Simulation summary

Q: What does DFT-PBEsol give for A15 Nb3Ga [Pm-3n]?
A: The density of states within about 0.2 eV of the Fermi level is 1.440 states/eV per atom.